1. chalcopyrite In0.5Ga0.5P (space group I-42d, No. 122): r2SCAN volume 22.8 Å³/atom
2. Ir4Fe2Sc2B (space group P4/mmm, No. 123): r2SCAN volume 14.4 Å³/atom
3. ScMgTlS3 (space group P2/m, No. 10): r2SCAN+rVV10 volume 21.2 Å³/atom
4. Fe2Ti2O7 (space group Cm): r2SCAN+U volume 11.4 Å³/atom
5. PtI2 (space group R-3): r2SCAN+rVV10 volume 37.1 Å³/atom
6. WCoN2 (space group P63/mmc, No. 194): r2SCAN volume 9.7 Å³/atom
7. Ti2OsCu2 (space group I4/mmm): PBE volume 14.0 Å³/atom
8. Mg3Y5 (space group P4/mmm, No. 123): PBE volume 28.9 Å³/atom